| formula | space group | case | method | remark | result | measured |
|---|---|---|---|---|---|---|
| zinc-blende AlP | F-43m | - | PBE+D3 | - | calculated minimum vertical band gap 3.229 eV | smallest direct gap = 3.6 eV (298 K, at zone centre) |
| trigonal silicon dicarbide | P-3m1 | biaxially strained by +1% in the (0001) plane | non-SCC DFTB (tight binding) | - | V/N 9.5 Å^3/atom | - |
| rhombohedral CaPbSe2 | R-3m | - | LDA | without LO-TO splitting | highest Γ-point phonon frequency 207 cm-1 | - |
| HfZr2S6 | P-3m1 | -3% biaxial strain in the (0001) plane | PBEsol | - | calculated E_gap 0.00 eV | - |
| orthorhombic B3As2Sb | Imm2 | - | WC | - | V/N 14.9 Å^3/atom | - |
| trigonal IrNi2Si6 | P-3m1 | - | SevenNet-0 (machine-learned potential) | - | formation enthalpy -0.42 eV/atom | - |
| PtCoO2 delafossite | - | - | PBEsol | - | formation enthalpy -1.00 eV/atom | - |
| Ni3Fe | R-3m | - | PBEsol | - | formation enthalpy -0.01 eV/atom | - |